First-principles data

According to hybrid DFT (HSE06), a fluorine interstitial (F$_{\mathrm{i}}$) in zinc blende Si$_{0.5}$Ge$_{0.5}$ (an ordered alloy, charge 0, spin 1/2, about Cs symmetry, nucleus: Ge with 4 Si at 2.38 to 2.41 Å, 3.26 Å from the atom with the most spin) (remark: this charge is never the stable one; the isotropic part lacks core polarization) has a ⁷³Ge Fermi contact hyperfine interaction of -17.0 MHz and an anisotropic ⁷³Ge hyperfine coupling constant b (A∥ = a + 2b) of 0.32 MHz.
According to PBEsol on HSE06 geometries, a germanium self-interstitial (Ge$_{\mathrm{i}}$) in alpha-germanium (at the measured lattice, charge +1, spin 1/2, about Cs symmetry, nucleus: Ge with 6 Ge at 2.47 to 2.88 Å, part of the defect, 2.49 Å from the atom with the most spin) (remark: this charge is never the stable one; the isotropic part lacks core polarization) has a ⁷³Ge Fermi contact hyperfine interaction of 0.20 MHz and an anisotropic ⁷³Ge hyperfine coupling constant b (A∥ = a + 2b) of -3.11 MHz.
According to hybrid DFT (HSE06), a vacancy of O in α-quartz GeO2 (P3121) (charge +1, spin 1/2, about C1 symmetry, nucleus: Ge with 3 O at 1.76 to 1.77 Å, with the most spin) (remark: this charge is never the stable one; the isotropic part lacks core polarization) has a ⁷³Ge Fermi contact hyperfine interaction of -626 MHz and an anisotropic ⁷³Ge hyperfine coupling constant b (A∥ = a + 2b) of -22.2 MHz.